We ran r2SCAN+rVV10 on tetragonal NaZn2InTe4 in I-42m and found that its r2SCAN phonon thermal conductivity in the a direction at 300 K from Boltzmann transport theory is 1.82 W m⁻¹ K⁻¹, its lattice contribution to the thermal conductivity along b at 300 K (Boltzmann transport, r2SCAN meta-GGA) is 1.82 W m⁻¹ K⁻¹, its r2SCAN BTE lattice thermal conductivity along c at 300 K is 1.45 W m⁻¹ K⁻¹, its phonon mean-free-path at a normalised accumulated thermal conductivity of 0.5 at 300 K (Peierls–Boltzmann equation, r²SCAN) is 17.8 nm, its r2SCAN-BTE orientationally averaged lattice thermal conductivity at 300 K in the isotopically pure limit is 1.72 W m⁻¹ K⁻¹ and its τ_4ph⁻¹/τ_tot⁻¹ for heat-carrying modes (r2SCAN-BTE, T = 300 K) is 23.0 %.

When Ruddlesden-Popper Ba2SnO4 in I4/mmm is calculated with r2SCAN, the r2SCAN phonon thermal conductivity in the a direction at 300 K from Boltzmann transport theory is 6.69 W m⁻¹ K⁻¹, the lattice contribution to the thermal conductivity along b at 300 K (Boltzmann transport, r2SCAN meta-GGA) is 6.69 W m⁻¹ K⁻¹, the r2SCAN BTE lattice thermal conductivity along c at 300 K is 4.99 W m⁻¹ K⁻¹, the phonon mean-free-path at a normalised accumulated thermal conductivity of 0.5 at 300 K (Peierls–Boltzmann equation, r²SCAN) is 43.2 nm, the r2SCAN-BTE orientationally averaged lattice thermal conductivity at 300 K in the isotopically pure limit is 6.15 W m⁻¹ K⁻¹ and the τ_4ph⁻¹/τ_tot⁻¹ for heat-carrying modes (r2SCAN-BTE, T = 300 K) is 8.1 %.

When hexagonal Ca3SbBO3 in P63/mmc is calculated with r2SCAN+rVV10, the r2SCAN phonon thermal conductivity in the a direction at 300 K from Boltzmann transport theory is 2.80 W m⁻¹ K⁻¹, the lattice contribution to the thermal conductivity along b at 300 K (Boltzmann transport, r2SCAN meta-GGA) is 2.80 W m⁻¹ K⁻¹, the r2SCAN BTE lattice thermal conductivity along c at 300 K is 3.49 W m⁻¹ K⁻¹, the phonon mean-free-path at a normalised accumulated thermal conductivity of 0.5 at 300 K (Peierls–Boltzmann equation, r²SCAN) is 22.0 nm, the r2SCAN-BTE orientationally averaged lattice thermal conductivity at 300 K in the isotopically pure limit is 3.08 W m⁻¹ K⁻¹ and the τ_4ph⁻¹/τ_tot⁻¹ for heat-carrying modes (r2SCAN-BTE, T = 300 K) is 11.5 %.

When LiHgVO4 in P-421m is calculated with r2SCAN+rVV10, the r2SCAN phonon thermal conductivity in the a direction at 300 K from Boltzmann transport theory is 3.63 W m⁻¹ K⁻¹, the lattice contribution to the thermal conductivity along b at 300 K (Boltzmann transport, r2SCAN meta-GGA) is 3.63 W m⁻¹ K⁻¹, the r2SCAN BTE lattice thermal conductivity along c at 300 K is 1.04 W m⁻¹ K⁻¹, the phonon mean-free-path at a normalised accumulated thermal conductivity of 0.5 at 300 K (Peierls–Boltzmann equation, r²SCAN) is 12.6 nm, the r2SCAN-BTE orientationally averaged lattice thermal conductivity at 300 K in the isotopically pure limit is 2.78 W m⁻¹ K⁻¹ and the τ_4ph⁻¹/τ_tot⁻¹ for heat-carrying modes (r2SCAN-BTE, T = 300 K) is 21.3 %.

We ran r2SCAN on orthorhombic Cs2SiAs2 in Ibam and found that its r2SCAN phonon thermal conductivity in the a direction at 300 K from Boltzmann transport theory is 0.54 W m⁻¹ K⁻¹, its lattice contribution to the thermal conductivity along b at 300 K (Boltzmann transport, r2SCAN meta-GGA) is 0.39 W m⁻¹ K⁻¹, its r2SCAN BTE lattice thermal conductivity along c at 300 K is 2.16 W m⁻¹ K⁻¹, its phonon mean-free-path at a normalised accumulated thermal conductivity of 0.5 at 300 K (Peierls–Boltzmann equation, r²SCAN) is 9.6 nm, its r2SCAN-BTE orientationally averaged lattice thermal conductivity at 300 K in the isotopically pure limit is 1.04 W m⁻¹ K⁻¹ and its τ_4ph⁻¹/τ_tot⁻¹ for heat-carrying modes (r2SCAN-BTE, T = 300 K) is 10.3 %.

We ran r2SCAN on rhombohedral ZnGeF6 in R-3 and found that its r2SCAN phonon thermal conductivity in the a direction at 300 K from Boltzmann transport theory is 5.15 W m⁻¹ K⁻¹, its lattice contribution to the thermal conductivity along b at 300 K (Boltzmann transport, r2SCAN meta-GGA) is 5.15 W m⁻¹ K⁻¹, its r2SCAN BTE lattice thermal conductivity along c at 300 K is 7.05 W m⁻¹ K⁻¹, its phonon mean-free-path at a normalised accumulated thermal conductivity of 0.5 at 300 K (Peierls–Boltzmann equation, r²SCAN) is 20.3 nm, its r2SCAN-BTE orientationally averaged lattice thermal conductivity at 300 K in the isotopically pure limit is 5.81 W m⁻¹ K⁻¹ and its τ_4ph⁻¹/τ_tot⁻¹ for heat-carrying modes (r2SCAN-BTE, T = 300 K) is 11.1 %.

We ran r2SCAN on trigonal GaSiO3 in P-31m and found that its r2SCAN phonon thermal conductivity in the a direction at 300 K from Boltzmann transport theory is 49.65 W m⁻¹ K⁻¹, its lattice contribution to the thermal conductivity along b at 300 K (Boltzmann transport, r2SCAN meta-GGA) is 49.65 W m⁻¹ K⁻¹, its r2SCAN BTE lattice thermal conductivity along c at 300 K is 29.91 W m⁻¹ K⁻¹, its phonon mean-free-path at a normalised accumulated thermal conductivity of 0.5 at 300 K (Peierls–Boltzmann equation, r²SCAN) is 293.9 nm, its r2SCAN-BTE orientationally averaged lattice thermal conductivity at 300 K in the isotopically pure limit is 43.65 W m⁻¹ K⁻¹ and its τ_4ph⁻¹/τ_tot⁻¹ for heat-carrying modes (r2SCAN-BTE, T = 300 K) is 2.0 %.

We ran r2SCAN on rhombohedral Ba4TiO6 in R-3c and found that its r2SCAN phonon thermal conductivity in the a direction at 300 K from Boltzmann transport theory is 1.92 W m⁻¹ K⁻¹, its lattice contribution to the thermal conductivity along b at 300 K (Boltzmann transport, r2SCAN meta-GGA) is 1.92 W m⁻¹ K⁻¹, its r2SCAN BTE lattice thermal conductivity along c at 300 K is 2.38 W m⁻¹ K⁻¹, its phonon mean-free-path at a normalised accumulated thermal conductivity of 0.5 at 300 K (Peierls–Boltzmann equation, r²SCAN) is 16.7 nm, its r2SCAN-BTE orientationally averaged lattice thermal conductivity at 300 K in the isotopically pure limit is 2.08 W m⁻¹ K⁻¹ and its τ_4ph⁻¹/τ_tot⁻¹ for heat-carrying modes (r2SCAN-BTE, T = 300 K) is 8.7 %.

We ran r2SCAN on rhombohedral TmCuO2 in R-3m and found that its r2SCAN phonon thermal conductivity in the a direction at 300 K from Boltzmann transport theory is 20.58 W m⁻¹ K⁻¹, its lattice contribution to the thermal conductivity along b at 300 K (Boltzmann transport, r2SCAN meta-GGA) is 20.58 W m⁻¹ K⁻¹, its r2SCAN BTE lattice thermal conductivity along c at 300 K is 24.26 W m⁻¹ K⁻¹, its phonon mean-free-path at a normalised accumulated thermal conductivity of 0.5 at 300 K (Peierls–Boltzmann equation, r²SCAN) is 177.3 nm, its r2SCAN-BTE orientationally averaged lattice thermal conductivity at 300 K in the isotopically pure limit is 22.03 W m⁻¹ K⁻¹ and its τ_4ph⁻¹/τ_tot⁻¹ for heat-carrying modes (r2SCAN-BTE, T = 300 K) is 14.2 %.

We ran r2SCAN on tetragonal SrZnAsF in P4/nmm and found that its r2SCAN phonon thermal conductivity in the a direction at 300 K from Boltzmann transport theory is 4.87 W m⁻¹ K⁻¹, its lattice contribution to the thermal conductivity along b at 300 K (Boltzmann transport, r2SCAN meta-GGA) is 4.87 W m⁻¹ K⁻¹, its r2SCAN BTE lattice thermal conductivity along c at 300 K is 2.99 W m⁻¹ K⁻¹, its phonon mean-free-path at a normalised accumulated thermal conductivity of 0.5 at 300 K (Peierls–Boltzmann equation, r²SCAN) is 23.2 nm, its r2SCAN-BTE orientationally averaged lattice thermal conductivity at 300 K in the isotopically pure limit is 4.27 W m⁻¹ K⁻¹ and its τ_4ph⁻¹/τ_tot⁻¹ for heat-carrying modes (r2SCAN-BTE, T = 300 K) is 7.0 %.

We ran r2SCAN on beta-FeSi2 and found that its r2SCAN phonon thermal conductivity in the a direction at 300 K from Boltzmann transport theory is 26.55 W m⁻¹ K⁻¹, its lattice contribution to the thermal conductivity along b at 300 K (Boltzmann transport, r2SCAN meta-GGA) is 26.92 W m⁻¹ K⁻¹, its r2SCAN BTE lattice thermal conductivity along c at 300 K is 27.21 W m⁻¹ K⁻¹, its phonon mean-free-path at a normalised accumulated thermal conductivity of 0.5 at 300 K (Peierls–Boltzmann equation, r²SCAN) is 53.9 nm, its r2SCAN-BTE orientationally averaged lattice thermal conductivity at 300 K in the isotopically pure limit is 27.81 W m⁻¹ K⁻¹ and its τ_4ph⁻¹/τ_tot⁻¹ for heat-carrying modes (r2SCAN-BTE, T = 300 K) is 3.0 %. When it is measured, the thermal conductivity is 12 W/(m K) (thermoelectric material).

When monoclinic CsAgZrTe3 in P21/m is calculated with r2SCAN+rVV10, the r2SCAN phonon thermal conductivity in the a direction at 300 K from Boltzmann transport theory is 0.50 W m⁻¹ K⁻¹, the lattice contribution to the thermal conductivity along b at 300 K (Boltzmann transport, r2SCAN meta-GGA) is 1.54 W m⁻¹ K⁻¹, the r2SCAN BTE lattice thermal conductivity along c at 300 K is 0.58 W m⁻¹ K⁻¹, the phonon mean-free-path at a normalised accumulated thermal conductivity of 0.5 at 300 K (Peierls–Boltzmann equation, r²SCAN) is 16.9 nm, the r2SCAN-BTE orientationally averaged lattice thermal conductivity at 300 K in the isotopically pure limit is 0.93 W m⁻¹ K⁻¹ and the τ_4ph⁻¹/τ_tot⁻¹ for heat-carrying modes (r2SCAN-BTE, T = 300 K) is 10.7 %.

We ran r2SCAN on tetragonal CuAl3As2Se2 in P-4m2 and found that its r2SCAN phonon thermal conductivity in the a direction at 300 K from Boltzmann transport theory is 12.48 W m⁻¹ K⁻¹, its lattice contribution to the thermal conductivity along b at 300 K (Boltzmann transport, r2SCAN meta-GGA) is 12.48 W m⁻¹ K⁻¹, its r2SCAN BTE lattice thermal conductivity along c at 300 K is 5.92 W m⁻¹ K⁻¹, its phonon mean-free-path at a normalised accumulated thermal conductivity of 0.5 at 300 K (Peierls–Boltzmann equation, r²SCAN) is 96.5 nm, its r2SCAN-BTE orientationally averaged lattice thermal conductivity at 300 K in the isotopically pure limit is 10.44 W m⁻¹ K⁻¹ and its four-phonon contribution to the total scattering rate of heat-carrying phonons at 300 K (r2SCAN) is 15.4 %.

When monoclinic Na2MgSiO4 in Pc is calculated with r2SCAN, the r2SCAN phonon thermal conductivity in the a direction at 300 K from Boltzmann transport theory is 5.76 W m⁻¹ K⁻¹, the lattice contribution to the thermal conductivity along b at 300 K (Boltzmann transport, r2SCAN meta-GGA) is 5.01 W m⁻¹ K⁻¹, the r2SCAN BTE lattice thermal conductivity along c at 300 K is 6.70 W m⁻¹ K⁻¹, the phonon mean-free-path at a normalised accumulated thermal conductivity of 0.5 at 300 K (Peierls–Boltzmann equation, r²SCAN) is 48.7 nm, the r2SCAN-BTE orientationally averaged lattice thermal conductivity at 300 K in the isotopically pure limit is 6.07 W m⁻¹ K⁻¹ and the τ_4ph⁻¹/τ_tot⁻¹ for heat-carrying modes (r2SCAN-BTE, T = 300 K) is 9.3 %.

We ran r2SCAN+rVV10 on monoclinic In2Se3 in Cc and found that its r2SCAN phonon thermal conductivity in the a direction at 300 K from Boltzmann transport theory is 2.41 W m⁻¹ K⁻¹, its lattice contribution to the thermal conductivity along b at 300 K (Boltzmann transport, r2SCAN meta-GGA) is 1.69 W m⁻¹ K⁻¹, its r2SCAN BTE lattice thermal conductivity along c at 300 K is 2.71 W m⁻¹ K⁻¹, its phonon mean-free-path at a normalised accumulated thermal conductivity of 0.5 at 300 K (Peierls–Boltzmann equation, r²SCAN) is 46.8 nm, its r2SCAN-BTE orientationally averaged lattice thermal conductivity at 300 K in the isotopically pure limit is 2.24 W m⁻¹ K⁻¹ and its τ_4ph⁻¹/τ_tot⁻¹ for heat-carrying modes (r2SCAN-BTE, T = 300 K) is 17.5 %. Experiment gives In2Se3 (α1, hexagonal) a thermal conductivity of 1.05 W/(m K) (300 K, lattice part). Experiment gives In2Se3 (β, R-3m) a thermal conductivity of 60 W/(m K) (in the basal plane, 35 nm thick layer, micro-Raman with FEA).

When imiterite (Ag2HgS2) in P21/c is calculated with r2SCAN+rVV10, the r2SCAN phonon thermal conductivity in the a direction at 300 K from Boltzmann transport theory is 0.46 W m⁻¹ K⁻¹, the lattice contribution to the thermal conductivity along b at 300 K (Boltzmann transport, r2SCAN meta-GGA) is 0.55 W m⁻¹ K⁻¹, the r2SCAN BTE lattice thermal conductivity along c at 300 K is 0.48 W m⁻¹ K⁻¹, the phonon mean-free-path at a normalised accumulated thermal conductivity of 0.5 at 300 K (Peierls–Boltzmann equation, r²SCAN) is 1.5 nm, the r2SCAN-BTE orientationally averaged lattice thermal conductivity at 300 K in the isotopically pure limit is 0.51 W m⁻¹ K⁻¹ and the τ_4ph⁻¹/τ_tot⁻¹ for heat-carrying modes (r2SCAN-BTE, T = 300 K) is 35.0 %.

When tetragonal Zr3GeO8 in I-42m is calculated with r2SCAN, the r2SCAN phonon thermal conductivity in the a direction at 300 K from Boltzmann transport theory is 4.87 W m⁻¹ K⁻¹, the lattice contribution to the thermal conductivity along b at 300 K (Boltzmann transport, r2SCAN meta-GGA) is 4.87 W m⁻¹ K⁻¹, the r2SCAN BTE lattice thermal conductivity along c at 300 K is 3.82 W m⁻¹ K⁻¹, the phonon mean-free-path at a normalised accumulated thermal conductivity of 0.5 at 300 K (Peierls–Boltzmann equation, r²SCAN) is 9.6 nm, the r2SCAN-BTE orientationally averaged lattice thermal conductivity at 300 K in the isotopically pure limit is 4.55 W m⁻¹ K⁻¹ and the τ_4ph⁻¹/τ_tot⁻¹ for heat-carrying modes (r2SCAN-BTE, T = 300 K) is 9.3 %.

When rhombohedral ZnGaAsS in R3m is calculated with r2SCAN+rVV10, the r2SCAN phonon thermal conductivity in the a direction at 300 K from Boltzmann transport theory is 22.78 W m⁻¹ K⁻¹, the lattice contribution to the thermal conductivity along b at 300 K (Boltzmann transport, r2SCAN meta-GGA) is 22.78 W m⁻¹ K⁻¹, the r2SCAN BTE lattice thermal conductivity along c at 300 K is 21.67 W m⁻¹ K⁻¹, the phonon mean-free-path at a normalised accumulated thermal conductivity of 0.5 at 300 K (Peierls–Boltzmann equation, r²SCAN) is 211.0 nm, the r2SCAN-BTE orientationally averaged lattice thermal conductivity at 300 K in the isotopically pure limit is 23.06 W m⁻¹ K⁻¹ and the τ_4ph⁻¹/τ_tot⁻¹ for heat-carrying modes (r2SCAN-BTE, T = 300 K) is 10.0 %.

When wurtz-stannite Cu2CdSiSe4 is calculated with r2SCAN, the r2SCAN phonon thermal conductivity in the a direction at 300 K from Boltzmann transport theory is 3.11 W m⁻¹ K⁻¹, the lattice contribution to the thermal conductivity along b at 300 K (Boltzmann transport, r2SCAN meta-GGA) is 2.21 W m⁻¹ K⁻¹, the r2SCAN BTE lattice thermal conductivity along c at 300 K is 3.25 W m⁻¹ K⁻¹, the phonon mean-free-path at a normalised accumulated thermal conductivity of 0.5 at 300 K (Peierls–Boltzmann equation, r²SCAN) is 140.5 nm, the r2SCAN-BTE orientationally averaged lattice thermal conductivity at 300 K in the isotopically pure limit is 2.88 W m⁻¹ K⁻¹ and the τ_4ph⁻¹/τ_tot⁻¹ for heat-carrying modes (r2SCAN-BTE, T = 300 K) is 14.0 %.

When SrMn2As2 in I4/mmm is calculated with r2SCAN (remark: without scattering by spins), the r2SCAN phonon thermal conductivity in the a direction at 300 K from Boltzmann transport theory is 4.03 W m⁻¹ K⁻¹, the lattice contribution to the thermal conductivity along b at 300 K (Boltzmann transport, r2SCAN meta-GGA) is 4.03 W m⁻¹ K⁻¹, the r2SCAN BTE lattice thermal conductivity along c at 300 K is 1.82 W m⁻¹ K⁻¹, the r2SCAN-BTE orientationally averaged lattice thermal conductivity at 300 K in the isotopically pure limit is 3.30 W m⁻¹ K⁻¹ and the LTC in the direction of easiest heat flow at 300 K from the phonon Boltzmann equation at the r2SCAN level is 4.03 W m⁻¹ K⁻¹.

When BeGeN2 in Pna21 is calculated with r2SCAN, the r2SCAN phonon thermal conductivity in the a direction at 300 K from Boltzmann transport theory is 65.23 W m⁻¹ K⁻¹, the lattice contribution to the thermal conductivity along b at 300 K (Boltzmann transport, r2SCAN meta-GGA) is 68.83 W m⁻¹ K⁻¹, the r2SCAN BTE lattice thermal conductivity along c at 300 K is 67.67 W m⁻¹ K⁻¹, the phonon mean-free-path at a normalised accumulated thermal conductivity of 0.5 at 300 K (Peierls–Boltzmann equation, r²SCAN) is 293.8 nm, the r2SCAN-BTE orientationally averaged lattice thermal conductivity at 300 K in the isotopically pure limit is 78.83 W m⁻¹ K⁻¹ and the τ_4ph⁻¹/τ_tot⁻¹ for heat-carrying modes (r2SCAN-BTE, T = 300 K) is 1.0 %.

We ran r2SCAN+rVV10 on cubic Mg3ZnSe4 in P-43m and found that its r2SCAN phonon thermal conductivity in the a direction at 300 K from Boltzmann transport theory is 15.57 W m⁻¹ K⁻¹, its lattice contribution to the thermal conductivity along b at 300 K (Boltzmann transport, r2SCAN meta-GGA) is 15.57 W m⁻¹ K⁻¹, its r2SCAN BTE lattice thermal conductivity along c at 300 K is 15.57 W m⁻¹ K⁻¹, its phonon mean-free-path at a normalised accumulated thermal conductivity of 0.5 at 300 K (Peierls–Boltzmann equation, r²SCAN) is 123.3 nm, its r2SCAN-BTE orientationally averaged lattice thermal conductivity at 300 K in the isotopically pure limit is 16.57 W m⁻¹ K⁻¹ and its τ_4ph⁻¹/τ_tot⁻¹ for heat-carrying modes (r2SCAN-BTE, T = 300 K) is 15.9 %.

When hexagonal La3ZnRhS7 in P63 is calculated with r2SCAN, the r2SCAN phonon thermal conductivity in the a direction at 300 K from Boltzmann transport theory is 1.20 W m⁻¹ K⁻¹, the lattice contribution to the thermal conductivity along b at 300 K (Boltzmann transport, r2SCAN meta-GGA) is 1.20 W m⁻¹ K⁻¹, the r2SCAN BTE lattice thermal conductivity along c at 300 K is 3.45 W m⁻¹ K⁻¹, the phonon mean-free-path at a normalised accumulated thermal conductivity of 0.5 at 300 K (Peierls–Boltzmann equation, r²SCAN) is 32.1 nm, the r2SCAN-BTE orientationally averaged lattice thermal conductivity at 300 K in the isotopically pure limit is 1.97 W m⁻¹ K⁻¹ and the τ_4ph⁻¹/τ_tot⁻¹ for heat-carrying modes (r2SCAN-BTE, T = 300 K) is 4.8 %.

When orthorhombic Na2MnCl4 in Pbam is calculated with r2SCAN (remark: without scattering by spins), the r2SCAN phonon thermal conductivity in the a direction at 300 K from Boltzmann transport theory is 0.91 W m⁻¹ K⁻¹, the lattice contribution to the thermal conductivity along b at 300 K (Boltzmann transport, r2SCAN meta-GGA) is 0.90 W m⁻¹ K⁻¹, the r2SCAN BTE lattice thermal conductivity along c at 300 K is 1.49 W m⁻¹ K⁻¹, the r2SCAN-BTE orientationally averaged lattice thermal conductivity at 300 K in the isotopically pure limit is 1.10 W m⁻¹ K⁻¹ and the LTC in the direction of easiest heat flow at 300 K from the phonon Boltzmann equation at the r2SCAN level is 1.49 W m⁻¹ K⁻¹.